With a collision-limit estimate on CCSD(T)//PBE0-D3(BJ), we obtain for the gas-phase reaction PMe2(OEt) → PMe2 + OEt (remark: not checked against measurements) a log10 of an upper bound on the high-pressure rate constant in s⁻¹ at 200 °C of -19.5, a log10 of an upper bound on the high-pressure rate constant in s⁻¹ at 300 °C of -12.6 and a log10 of an upper bound on the high-pressure rate constant in s⁻¹ at 400 °C of -7.8.
Calculations on the gas-phase reaction Mg(tBu)2 → Mg(tBu) + tBu with a collision-limit estimate on ωB97M(2)//PBE0-D3(BJ) (remark: not checked against measurements) yield a log10 of an upper bound on the high-pressure rate constant in s⁻¹ at 200 °C of -1.7, a log10 of an upper bound on the high-pressure rate constant in s⁻¹ at 300 °C of 2.1 and a log10 of an upper bound on the high-pressure rate constant in s⁻¹ at 400 °C of 4.7.
With a collision-limit estimate on r²SCAN-D4//PBE0-D3(BJ), we obtain for the gas-phase reaction Ag(iPr-amd) → Ag + iPr-amd (iPr-amd: N,N'-diisopropylacetamidinato) (remark: not checked against measurements) a log10 of an upper bound on the high-pressure rate constant in s⁻¹ at 200 °C of -3.8, a log10 of an upper bound on the high-pressure rate constant in s⁻¹ at 300 °C of -0.2 and a log10 of an upper bound on the high-pressure rate constant in s⁻¹ at 400 °C of 2.4.
With a collision-limit estimate on CCSD(T)//PBE0-D3(BJ), we obtain for the gas-phase reaction Mo(O)Et4 → Mo(O)Et3 + Et (remark: not checked against measurements) a log10 of an upper bound on the high-pressure rate constant in s⁻¹ at 200 °C of 5.0, a log10 of an upper bound on the high-pressure rate constant in s⁻¹ at 300 °C of 7.8 and a log10 of an upper bound on the high-pressure rate constant in s⁻¹ at 400 °C of 9.8.
Calculations on the gas-phase reaction Sn(NH2)4 → Sn(NH2)3 + NH2 with a collision-limit estimate on CCSD(T)//PBE0-D3(BJ) (remark: not checked against measurements) yield a log10 of an upper bound on the high-pressure rate constant in s⁻¹ at 200 °C of -15.4, a log10 of an upper bound on the high-pressure rate constant in s⁻¹ at 300 °C of -9.5 and a log10 of an upper bound on the high-pressure rate constant in s⁻¹ at 400 °C of -5.3.
Calculations on the gas-phase reaction InMe2Cl → InMe2 + Cl with a collision-limit estimate on CCSD(T)//PBE0-D3(BJ) (remark: not checked against measurements) yield a log10 of an upper bound on the high-pressure rate constant in s⁻¹ at 200 °C of -29.1, a log10 of an upper bound on the high-pressure rate constant in s⁻¹ at 300 °C of -21.0 and a log10 of an upper bound on the high-pressure rate constant in s⁻¹ at 400 °C of -15.4.
With a collision-limit estimate on ωB97M-V//PBE0-D3(BJ), we obtain for the gas-phase reaction AlF3(OH2) → AlF3 + H2O (remark: not checked against measurements) a log10 of an upper bound on the high-pressure rate constant in s⁻¹ at 200 °C of 2.9, a log10 of an upper bound on the high-pressure rate constant in s⁻¹ at 300 °C of 5.3 and a log10 of an upper bound on the high-pressure rate constant in s⁻¹ at 400 °C of 6.9.
Calculations on the gas-phase reaction AuCl(PEt3) → AuCl + PEt3 with a collision-limit estimate on r²SCAN-D4//PBE0-D3(BJ) (remark: not checked against measurements) yield a log10 of an upper bound on the high-pressure rate constant in s⁻¹ at 200 °C of -17.5, a log10 of an upper bound on the high-pressure rate constant in s⁻¹ at 300 °C of -11.2 and a log10 of an upper bound on the high-pressure rate constant in s⁻¹ at 400 °C of -6.8.